We ran r2SCAN+rVV10 on cubic InSb(110) on tetragonal Ga₂AsP(100) [zincblende (110)] and found that its work of separation is 0.69 J/m², its shortest distance across is 2.57 Å and its interface dipole is -0.37 eV. When R-3c Ga2O3(0001) on F-43m BN(111)B is calculated with r2SCAN+rVV10, the work of separation is 2.84 J/m², the shortest distance across is 1.38 Å and the interface dipole is -2.69 eV. When P4/mmm CoPt(101) on P6/mmm TaB2(0001) is calculated with r2SCAN+rVV10, the work of separation is 5.27 J/m², the shortest distance across is 2.44 Å and the contact potential is 0.19 eV. When trigonal Ti₂O(101̄0) on tetragonal PtS(110) is calculated with r2SCAN+rVV10 (remark: this method failed a lab check: work of separation), the work of separation is 4.37 J/m². We ran r2SCAN+rVV10 on cubic K₂S(111) on tetragonal Ba₂PbO₄(001) and found that its work of separation is 0.49 J/m², its shortest distance across is 2.52 Å and its interface dipole is -0.82 eV. When tetragonal MoSi₂(101) on monoclinic Al₂O₃(100) is calculated with r2SCAN+rVV10 (remark: this method failed a lab check: work of separation), the work of separation is 0.38 J/m². We ran r2SCAN+rVV10 on CuAu(101)/wurtzite-structured ZnO(101̄0) (remark: this method failed a lab check: a work of adhesion's change between two substrates) and found that its work of separation is 1.41 J/m², its work of adhesion (at most twice the metal's surface energy) is 1.41 J/m² and its contact angle is 90 degrees. We ran r2SCAN+rVV10 on hexagonal Tb(101̄0) on tetragonal NbPd₃(001) and found that its work of separation is 3.58 J/m², its shortest distance across is 2.66 Å and its contact potential is -0.97 eV. When I41/amd YSi2(001) on F-43m CdS(110) is calculated with r2SCAN+rVV10 (remark: this method failed a lab check: work of separation), the work of separation is 0.74 J/m². When Fm-3m Ir(100) on F-43m NbFeSb(100) is calculated with r2SCAN+rVV10 (remark: this method failed a lab check: work of separation), the work of separation is 4.92 J/m². We ran r2SCAN+rVV10 on Pm-3m RuAl(110) on P-4m2 AlInAs2(100) [zincblende (110)] (remark: this method failed a lab check: work of separation) and found that its work of separation is 2.39 J/m². We ran r2SCAN+rVV10 on tetragonal Ti₂N(210) on cubic ThP(100) and found that its work of separation is 2.36 J/m², its shortest distance across is 2.50 Å and its contact potential is 1.11 eV. When hexagonal Y₅Si₃(101̄0) on tetragonal Ba₂Nb₅O₉(001) is calculated with r2SCAN+rVV10, the work of separation is 2.31 J/m², the shortest distance across is 2.29 Å and the contact potential is -0.10 eV. We ran r2SCAN+rVV10 on orthorhombic AlGaN₂(100) [wurtzite (11-20)] on orthorhombic FeP₂(010) and found that its work of separation is 2.13 J/m², its shortest distance across is 1.66 Å and its interface dipole is -0.57 eV. We ran r2SCAN+rVV10 on C2/c Pd5B2(100) on Pmc21 AlInN2(010) [wurtzite (10-10)] (remark: this method failed a lab check: work of separation) and found that its work of separation is 2.57 J/m². We ran r2SCAN+rVV10 on TiN(001) on NaCl(110) (rock salt structure) (remark: this method failed a lab check: a work of adhesion's change between two substrates) and found that its work of separation is 0.40 J/m², its work of adhesion (at most twice the metal's surface energy) is 0.40 J/m² and its contact angle is 141 degrees. When trigonal Te(101̄0) on monoclinic As₂Te₃(201) is calculated with r2SCAN+rVV10, the work of separation is 0.25 J/m², the shortest distance across is 3.45 Å and the interface dipole is 0.07 eV. We ran r2SCAN+rVV10 on F-43m GaAs(110) on R-3c RhF3(10-14) and found that its work of separation is 2.03 J/m², its shortest distance across is 1.87 Å and its interface dipole is -2.82 eV. We ran r2SCAN+rVV10 on cubic Co(111) on hexagonal MoP(101̄1) and found that its work of separation is 4.13 J/m², its shortest distance across is 2.32 Å and its contact potential is 0.88 eV. When tetragonal SnO₂(110) on cubic SiGe(110) is calculated with r2SCAN+rVV10, the work of separation is 2.27 J/m², the shortest distance across is 1.68 Å and the interface dipole is 0.86 eV. We ran r2SCAN+rVV10 on orthorhombic NiSi(001) on tetragonal HfSiO₄(110) (remark: this method failed a lab check: work of separation) and found that its work of separation is 1.14 J/m². We ran r2SCAN+rVV10 on cubic GaSb(110) on orthorhombic GeF₂(011) and found that its work of separation is 0.23 J/m², its shortest distance across is 2.02 Å and its interface dipole is -0.04 eV. We ran r2SCAN+rVV10 on Pnma Co2Si(101) on P42/mnm MgF2(110) (remark: this method failed a lab check: work of separation) and found that its work of separation is 0.65 J/m². We ran r2SCAN+rVV10 on cubic DyH₂(111) on cubic SrO(100) (remark: this method failed a lab check: work of separation) and found that its work of separation is 0.50 J/m². When orthorhombic RbO(011) on orthorhombic LaScO₃(111) is calculated with r2SCAN+rVV10, the work of separation is 0.58 J/m², the shortest distance across is 2.35 Å and the interface dipole is -0.99 eV. We ran r2SCAN+rVV10 on tetragonal AlInP₂(112) [zincblende (110)] on cubic ZnGa₂O₄(110) and found that its work of separation is 1.53 J/m², its shortest distance across is 1.81 Å and its interface dipole is 0.01 eV. When hexagonal Ti₃Al(202̄1) on tetragonal Si₃Ge(110) [diamond structure (100)] is calculated with r2SCAN+rVV10 (remark: this method failed a lab check: work of separation), the work of separation is 3.01 J/m². When cubic YNiBi(100) on cubic Ca₄Al₆O₁₃(100) is calculated with r2SCAN+rVV10, the work of separation is 1.21 J/m², the shortest distance across is 1.92 Å and the interface dipole is 2.16 eV. When P6/mmm SrPd5(0001) on P-3m1 TiS2(0001) is calculated with r2SCAN+rVV10 (remark: this method failed a lab check: work of separation), the work of separation is 1.99 J/m². When P63/mmc MgMoN2(0001) on Fm-3m RbBr(100) is calculated with r2SCAN+rVV10, the work of separation is 0.43 J/m², the shortest distance across is 2.59 Å and the interface dipole is 2.31 eV. When monoclinic Cu₆Sn₅(110) on cubic Al(100) is calculated with r2SCAN+rVV10, the work of separation is 2.11 J/m², the shortest distance across is 2.46 Å and the contact potential is 0.13 eV. We ran r2SCAN+rVV10 on rhombohedral Bi₂GeTe₄(0001) on tetragonal MgF₂(110) and found that its work of separation is 0.22 J/m², its shortest distance across is 2.97 Å and its interface dipole is -0.23 eV.